- GaN6Sc5 (#123): PBEsol0 calculated band gap 1.7 eV
- Cl6Mn2Pb (#162): HSE calculated band gap 4.3 eV